amorphous HfO$_{2}$ bearing F, in a rearranged configuration, recoil ejection of HfF from the surface, kick along the outward surface normal applied to HfF as a unit, bridging ligands included, 4 Hf-O, 2 Hf-F and 1 F-Hf surface bonds, Hf 3.49 Å beneath the topmost atom, 1.19 nm² supercell, T = 0 K by r²SCAN molecular dynamics (remark: not checked against measurements; a learned potential made the glass) -> estimated outward translational kinetic energy of emitted HfF$_{3}$O far from the surface, given a recoil of 26.12 eV 1.56 eV, estimated outward translational kinetic energy of emitted HfF$_{3}$O far from the surface, given a recoil of 28.01 eV 3.04 eV, estimated outward translational kinetic energy of emitted HfF$_{3}$O far from the surface, given a recoil of 30.76 eV 4.76 eV